First-principles data

- orthorhombic BaI2 (Pnma), (001) surface: r2SCAN+rVV10 surface energy 0.33 J/m2
- Au1 Na1 Sb1 (No. 216): DFT (r2SCAN) density 7.94 g/cm³, energy above competing phases 73 meV/atom, cohesive energy 2.70 eV/atom, states at Fermi level 0.47 per eV per atom
- Ag4Ga (I4/m): DFT (r2SCAN) volume 17.0 Å³/atom
- As1 In1 Te3 (No. 11): rev-vdW-DF2 density 6.34 g/cm³, energy above competing phases 14 meV/atom, states at Fermi level 0.12 per eV per atom
- 8H-SiC (P63mc): r2SCAN+rVV10 shear modulus 203 GPa, Young's modulus 470 GPa; vs experiment: SiC (phase not stated): shear modulus = 192 GPa (ceramic, armour-grade tile, density 3.154 g/cm3, ultrasonic), Young's modulus = 420 GPa (fibre)
- microcline (KAlSi3O8): DFT (r2SCAN) lattice thermal conductivity along a at 300 K by the Boltzmann equation in r2SCAN 2.37 W/(m K), lattice thermal conductivity along b at 300 K by the Boltzmann equation in r2SCAN 2.48 W/(m K), lattice thermal conductivity along c at 300 K by the Boltzmann equation in r2SCAN 2.14 W/(m K), free path beyond which half of the heat is carried at 300 K by the Boltzmann equation in r2SCAN 3.2 nm, mean lattice thermal conductivity with one isotope of each element at 300 K by the Boltzmann equation in r2SCAN 2.20 W/(m K), share of the heat-carrying phonons' scattering that is by four-phonon collisions at 300 K by the Boltzmann equation in r2SCAN 27.4 %; vs experiment: thermal conductivity = 2.6 W/(m K) (microcline, bulk mineral average, from water-saturated powder, needle probe), thermal conductivity = 2.42 W/(m K) (microcline, 295 K)
- Cd1 Ga10 O16 (No. 160): Boltzmann equation in r2SCAN share of the lattice thermal conductivity that is tunnelling between modes at 300 K by the Boltzmann equation in r2SCAN 11.45 %, ratio of the best direction's lattice thermal conductivity to the worst's at 300 K by the Boltzmann equation in r2SCAN 1.34, lattice thermal conductivity in its worst direction at 300 K by the Boltzmann equation in r2SCAN 6.23 W/(m K), mean width of the phonons, as a share of their frequency, at 300 K by the Boltzmann equation in r2SCAN 2.10 %, mean lattice thermal conductivity at 300 K by the Boltzmann equation in r2SCAN 6.93 W/(m K), mean lattice thermal conductivity in r2SCAN at 300 K in grains of 20 nm 2.33 W/(m K)
- Ca3 Pd2 (No. 139): G₀W₀@r2SCAN lifetime of electrons at 2 eV by G0W0 4.8 fs, inelastic mean free path of electrons at 2 eV by G0W0 1.8 nm, inelastic mean free path of electrons at 5 eV by G0W0 0.4 nm, lifetime of holes at 2 eV by G0W0 8.0 fs, inelastic mean free path of holes at 2 eV by G0W0 2.7 nm
- As4S5 (tetraarsenic pentasulfide) (No. 4): a fit to the RPA's screening (on r2SCAN's bands) inverse range of the screening 1.20 Å⁻¹
- Ba1 O10 Si3 Y2 (No. 11): PBE0 (remark: without LO-TO splitting) top optical phonon 1072 cm-1
- Be1 Cd2 O3 (No. 36): DFT (r2SCAN) lattice thermal conductivity in its best direction at 300 K by the Boltzmann equation in r2SCAN 6.09 W/(m K)
- gamma-SrRh2As2, (116) face: DFT (r2SCAN) work function 3.48 eV
- Ga2 La5 Rh1 (No. 140): r2SCAN+rVV10 energy of formation -0.50 eV/atom
- D03 FeCo3, (331) face: DFT (r2SCAN) surface energy 2.62 J/m2
- Co1 Ge1 Tm1 (No. 62): DFT (r2SCAN) rise of the highest Raman-active line for 1% of linear compression 11.1 cm⁻¹
- C4 Ga1 Ti3 (No. 221): DFT (r2SCAN) volume 10.3 Å³/atom